Calculated properties

* monoclinic ZrO2, (Ta_{Zr} + H_{i}) complex, charge +1, spin 1/2, about C1 symmetry, nucleus: Zr with 7 O at 2.05 to 2.26 Å, 3.54 Å from the atom with the most spin: hybrid DFT (HSE06) (remark: hardly checked against measurements for such a metal; this charge is never the stable one; the isotropic part is numerically unsure by about 3 MHz; the isotropic part lacks core polarization) isotropic hyperfine parameter a for zirconium-91 -6.95 MHz